{"compound": "diamond cubic silicon", "space_group": "No. 227", "system": "complex of interstitial H and substitutional Al, charge state 0, Cs symmetry", "method": "r2SCAN", "length of the H–Si bond at the defect center in a supercell of 64 lattice sites with single-k-point sampling [Å]": 1.524, "length of the Al–H bond at the defect center in a supercell of 64 lattice sites with single-k-point sampling [Å]": 1.689, "net integrated spin magnetization [Bohr magnetons]": 0}